Calculations on a (110) slab of Al1 C1 Nb1 in P4/nmm (6.6 Å film) with HSE06 yield a theoretical E_g of 0.00 eV.
Calculations on In1 Sb1 Se5 Sn2 in Cmc21 with HSE06 yield a theoretical E_g of 1.22 eV.
With r2SCAN, we obtain for a (10-10) slab of Ag3 Ba2 In6 in P-62m (7.4 Å film) a theoretical E_g of 0.00 eV.
With HSE06, we obtain for a (100) slab of Au2 Ba1 Ga1 Ge1 in P4/nmm (4.6 Å film) a theoretical E_g of 0.00 eV.
Calculations on Mo2 S1 Te3 in Pm with LDA yield a theoretical E_g of 0.00 eV.
With PBEsol+D3(BJ), we obtain for Hg4 S1 Se1 Te6 Zn4 in P1 (remark: doubtful: so small a gap may close between the k-points) a theoretical E_g of 0.09 eV.
Calculations on Hg3 S2 Se1 in Cmc21 with HSE06 yield a theoretical E_g of 0.27 eV.
With r2SCAN, we obtain for the (001) surface of TaV5W6 in Immm (6.5 Å film) a theoretical E_g of 0.00 eV.
With r2SCAN, we obtain for a (11-20) slab of Al3 As3 In1 Sb1 in R3m (6.3 Å film) a theoretical E_g of 0.56 eV.
With HSE06, we obtain for the (110) surface of Ba2MgAu in P4/mmm (8.5 Å film) a theoretical E_g of 0.00 eV.
Calculations on a (100) slab of Rh3 W1 in I4/mmm (9.5 Å film) with HSE06 yield a theoretical E_g of 0.00 eV.
With HISS, we obtain for Al2 Cu2 Ir1 Pt1 Zr2 in P-4m2 a theoretical E_g of 0.00 eV.
Calculations on GaSiO3 in P-31m with HSEsol yield a theoretical E_g of 5.33 eV.
Calculations on a (10-10) slab of As1 Ga6 P5 in P31m (11.6 Å film) with HISS yield a theoretical E_g of 2.38 eV.
With HISS+SOC, we obtain for the (100) surface of Ni2SnSb in Pmmn (11.9 Å film) a theoretical E_g of 0.00 eV.
With BEEF-vdW, we obtain for a (100) slab of Ru1 Ti2 in I4/mmm (7.6 Å film) a theoretical E_g of 0.00 eV.